Crystal & Symmetry & System & Functional & Remark & Result \\
\hline
Ge dangling bond (Ge_3≡Ge•) with added H near the HfO$_{2}$/Ge(001) interface & - & 0.6 Å into the Ge from interface 2, the lower (001) face of Ge against HfO2 & HISS & one site in one model; shallow levels aren't counted; a lower structure may be missing & stable charge state throughout the Ge band gap 0.00 e \\
tetragonal Al$_{3}$C$_{4}$Y$_{5}$ & No. 127 & r2SCAN structure & r2SCAN+SOC + Boltzmann transport with a constant mean free path & the same calculation in r2SCAN missed its lab check & n$_{H}$(295 K) from the magnitude of the mean Hall coefficient 0.815 ×10²² cm⁻³; Hall mobility per nm of mean free path at 295 K 2.39 cm²/Vs \\
MoF6 adsorbed on β-Si3N4(0001) with 6.0 F and 6.0 NH per nm² & - & coverage 0.67 per nm², intact & r2SCAN+rVV10 & not checked against measurements; the gap nearly closes, so it's sensitive to the cell and method & E$_{ads}$ (negative for stable adsorption) -0.40 eV \\
reaction Ir(Me-amd)* → Ir(CH3NC(CH3)NCH2)* + H* on Al/Ir-terminated IrAl(110) & - & Me-amd: N,N'-dimethylacetamidinate & optB88-vdW//rev-vdW-DF2 & this method puts whole depositions too far uphill & reaction energy E$_{rxn}$, non-interacting separate adsorbates -0.22 eV \\
SiHCl$_{2}$ adsorbed on the N-precovered (9.7 nm⁻²), Si-terminated (112) surface of tetragonal MoSi$_{2}$ & - & 1.24 nm² cell & r2SCAN+rVV10//rev-vdW-DF2 & the same calculation in rev-vdW-DF2 missed its lab check on clean surfaces; the surface itself rearranges; the layer has a lower arrangement that the search missed; may include a further rebuilding of the surface & energy of formation from HCl(g), SiH$_{4}$(g) and H$_{2}$(g) -2.82 eV \\
amorphous Al2O3 with 7.2 OH per nm² & - & reaction O-H* + HfCl4 → O-HfCl3* + HCl (first ligand exchange), 1.11 nm² cell & r2SCAN+rVV10 & this method missed its lab check on barriers; one patch of a glass that a learned potential made; other bonds change too; the saddle may be that of another motion & ΔE‡ (from the adsorbed state) 0.89 eV; E$_{TS}$ − E(separated reactants) -1.69 eV; barrier for the back reaction out of an intermediate 0.09 eV; overall kinetic barrier for reaction and desorption (largest cumulative climb between any state and a later one) 1.15 eV \\
free-standing (111) slab of nonpolar orthorhombic (Pbcn) HfO$_{2}$ with 5 cation layers & - & indexed on a 4.9 × 5.7 × 5.2 Å cell, with 2 × (O replaced by 2 F) on each face per 48 Å² cell & r2SCAN on r2SCAN+rVV10 geometries & not checked against measurements & surface formation energy (mean of both faces, relative to the crystal and free HF and H2O at 0 K) -0.23 J m-2; ΔE vs. bulk m-phase (P21/c) and free HF and H$_{2}$O at 0 K 22.1 meV per cation; energy of the parent bulk crystal relative to the bulk monoclinic (P21/c) phase 92.7 meV per cation; formation energy of the F-substituted slab from the clean slab and HF with loss of H$_{2}$O, per O replaced by 2 F (negative if favourable) -2.587 eV; absolute vacuum-level difference between the two surfaces 0.00 eV \\
bixbyite In2O3 & Ia-3 & P on O's site, charge +5, P relaxed off the site, like an interstitial beside a vacancy & DFT-HSE06 & rough, as an atom is too loosely held to be harmonic & P–O bond-stretching force constant (closest O atom among the neighbours of P and of its original site) 31.1 eV/Å²; P–O bond-stretching force constant k (2nd–3rd closest O among the neighbours of P and of its original site) 27.8 eV/Å²; P–In bond-stretching force constant (closest In atom among the neighbours of P and of its original site) 9.2 eV/Å²; spring constant for stretching between phosphorus and the 2nd closest indium atom adjacent to it or to its initial position 3.7 eV/Å²; P–In stretching force constant for the 3rd nearest In among the neighbors of P and of its initial site 3.7 eV/Å²; k$_{stretch}$(P–In) for the 4th closest In to P among those adjacent to it or to its initial site 0.7 eV/Å² \\
surface reaction SiF(ads) → F(ads) + Si(ads) on Ru(0001) & - & - & harmonic transition-state theory on rev-vdW-DF2 & this method missed its lab check on barriers & lg(k$_{fwd}$/s⁻¹) at 200 °C -5.0; lg(k$_{fwd}$/s⁻¹) at 300 °C -1.8; lg(k$_{fwd}$/s⁻¹) at 400 °C 0.4; log10 of the reverse reaction rate per site in s⁻¹ at unit coverages and 300 °C 9.0 \\
aqueous conversion of [Cu(C2H3O2)(H2O)5]⁺ (octahedral, doublet, ligand bound by 1 carboxyl O) to [Cu(C2H3O2)(H2O)3]⁺ (square pyramidal, doublet, ligand bound by 2 carboxyl O) & - & balanced by liquid water; ligand, in any protonation state: acetate & LC-ωPBE-D3(BJ)/SMD//B3LYP-D4 with no outer waters & not checked against measurements & Gibbs energy change under standard-state conditions at 25 °C -3.4 kJ mol⁻¹ \\
gas-phase electron-impact dissociative ionization e + TiH$_{2}$Cl → TiHCl⁺ + H + 2e & - & - & PBE0-D3(BJ)//ωB97X-D3(BJ) & not checked against measurements & thermochemical threshold E$_{th}$(0 K) 10.19 eV \\
gaseous V(NMe2) & - & name: (dimethylamido)vanadium & ωB97M-V//ωB97X-D3(BJ) & - & cation energy change on optimisation from the neutral molecule's geometry -0.12 eV; E(anion//anion) − E(anion//neutral) -0.04 eV \\
amorphous In-Ga-Zn-O (In:Ga:Zn = 1:1:2) & - & Zn atom (bonded to 3 O and 1 H; to 4 O without the defect; 1.84 Å from the defect) at an O vacancy holding two H (charge 0; as two H on metals; the missing O was bonded to 2 In and 2 Zn; nearest metals Zn at 2.1 Å, Zn at 2.2 Å, In at 2.2 Å, In at 2.5 Å and Zn at 3.5 Å) & DFT-r2SCAN & such values missed their lab check; a learned potential made the glass & nuclear quadrupole coupling constant C_Q of ⁶⁷Zn 35.2 MHz; η$_{Q}$ 0.77 \\
amorphous SiO$_{2}$ surface bearing 4.1 Si-CH$_{3}$ groups per square nanometer & - & etch step (*O)3Si(CH3) + HF(g) + NH3(g) → (*O)2SiF(CH3) + *OH + NH3(g) (HF breaking the Si-O back bond, with NH3 as the proton's relay), at the Si that starts bonded to O at 1.61, O at 1.64, O at 1.66 and C at 1.84 Å, whose 1.66 Å bond breaks, 1.45 nm² cell & HSE06-D3(BJ)//r2SCAN+rVV10 & r2SCAN+rVV10 missed its lab check on barriers; a better way to the gas may need less; may include the release of crowding strain; one patch of a glass that a learned potential made; one site of one small amorphous model & overall barrier height (greatest energy of any state above any preceding one, desorption steps included) 0.77 eV \\
bare Mo(110) & - & surface Mo atom (bonded to 10 Mo, and to Cl of the adsorbate; 0.1 Å above the adsorbate-free surface's top heavy atom; one of 4 alike) beside intact adsorbed Si2Cl6, coverage 0.89 per nm² & r2SCAN on r2SCAN+rVV10 geometries & at best metastable, as a reacted form is lower & initial-state Bader charge of Mo (no core hole) 0.06 e; Bader charge of Mo with the core hole (hole charge included) -0.38 e \\
SnCl$_{4}$ on the 2×1 reconstructed Si(100) surface terminated by one H per dimer atom & - & coverage 0.85 per nm², reacted: split into SnCl3 (on Si) and Cl (on Si), 1 Sn-Cl bond opened & HSE06-D3//r2SCAN+rVV10 & not checked against measurements; other products may be lower & reactive adsorption energy relative to the gas-phase molecule (negative = exothermic) -1.42 eV \\
Ag & Fm-3m & In-Pt pair (In on Ag's site and Pt on Ag's site), 108-site supercell, 4.14 Å apart, on lattice sites 4.11 Å apart, sharing 4 host neighbours & DFT-r2SCAN & this method missed its lab check on indium's pairs in Cu and Ag; may not be converged with the k-mesh & E$_{bind}$ (> 0 attractive, < 0 repulsive) -0.040 eV \\
amorphous In-Ga-Zn oxide (In:Ga:Zn = 1:2:1) & - & Ga atom (neighbours O at 1.80, 1.86 and 1.88 Å; H at 1.61 Å; nearest metal In at 3.02 Å; 1.61 Å from the defect) at an O vacancy holding one H (charge 0; as H on metal; the missing O was bonded to 1 In and 2 Ga; nearest metals Ga at 1.9 Å, In at 2.6 Å, Ga at 2.7 Å, In at 3.0 Å and In at 3.6 Å) & LAK on r2SCAN geometries & a learned potential made the glass; this form is never the stable one in HSE06 & site-projected s spin magnetisation (PAW sphere) 0.013 electrons; l = 1 projected spin population in the atom's PAW augmentation sphere 0.016 electrons; d spin density integrated over the atom's PAW sphere 0.002 electrons \\
HfF$_{4}$(100) slab & - & reaction Hf* + F* + Htfac(g) → Hf(tfac)* + HF(g) (tfac = trifluoroacetylacetonate) at a top Hf atom (originally bonded to 6 F), 1.52 nm² cell & rev-vdW-DF2//r2SCAN+rVV10 & not checked against measurements & ΔE of ligand uptake -0.70 eV \\
layered hexagonal Al$_{0.75}$Sc$_{0.25}$N co-doped with 4.17 cat% Ca and 4.17 cat% Zr, held flat & - & stress-free, one quasi-random Al32Sc12Zr2Ca2N48 cell & r2SCAN+rVV10 & - & volume per cation site 22.15 Å³; c/a axial ratio 1.252 \\
one Co atom on free-standing monolayer 1H-MoSe2 with two neighbouring empty Se columns & - & - & rev-vdW-DF2 on r2SCAN+rVV10 geometries & the same calculation in r2SCAN+rVV10 missed its lab check & E$_{b}$ at the lowest-energy site, relative to the free atom (positive = bound) 4.69 eV; transition-state energy for penetration relative to the free atom -3.06 eV; energy relative to an adatom on the pristine sheet at its deepest site -2.36 eV; transition-state energy for passing through the sheet, relative to an adatom on the pristine sheet -0.73 eV \\
hexagonal Al$_{3}$Y & No. 194 & Al$_{i}$ defect, in an open site, not as a dumbbell, lowest such form found & DFT-r2SCAN & - & relaxation volume in a 96-site supercell 28.6 Å³ \\
amorphous In-Ga-Zn-O (In:Ga:Zn = 2:1:1) & - & Zn atom (bonded to 4 O; 3.05 Å from the defect) at an O vacancy holding one H (charge -1; as H on metal; the missing O was bonded to 3 In and 1 Zn; nearest metals In at 2.0 Å, In at 2.1 Å, Zn at 2.3 Å, In at 2.5 Å and Zn at 3.3 Å) & DFT-r2SCAN & such values missed their lab check; a learned potential made the glass; it may ionize in a larger cell; metals trap two of the electrons, and in HSE06 such forms are almost never as stable as charge +1; includes a lasting rearrangement of the glass & nuclear quadrupole coupling constant C_Q of ⁶⁷Zn 23.5 MHz; η$_{Q}$ 0.78 \\
amorphous In-Ga-Zn oxide (In:Ga:Zn = 2:2:1) & - & Ga atom (bonded to 4 O; 3.68 Å from the defect) at interstitial H (charge +1; as a hydroxyl; nearest metals Zn at 2.3 Å, In at 2.5 Å, Zn at 2.6 Å, In at 2.6 Å and In at 2.8 Å) & LAK on r2SCAN geometries & such values missed their lab check; a learned potential made the glass & ⁷¹Ga quadrupolar coupling constant C_Q -12.1 MHz \\